## perovskite CaCsCl3
BEEF-vdW results
mean atomic volume: 33.6 Å³/atom

## AgSb2Sn (space group P4mm)
DFT (r2SCAN) results
mean atomic volume: 24.6 Å³/atom